First-principles data

low-density amorphous structure of InGaZnO4 at 5.24 grams per cubic centimetre, O atom (bonded to 1 Ga and 2 Zn at 1.82 to 1.96 Å), non-defective cell, melt-quench realization 7; LAK on r2SCAN geometries (remark: such values missed their lab check; a learned potential made the glass); ¹⁷O QCC (C_Q) 3.36 MHz